First-principles data

- SrNi2BiP (I4mm): LDA (remark: doubtful: it includes the strain energy of another functional's geometry) formation energy -0.57 eV per atom
- Ag2BrI (C2/m), +3.6% shear strain between [010] and [100]: SevenNet-l3i5 (machine-learned potential) energy relative to the unstrained cell 0.633 meV/atom, shear stress 0.209 GPa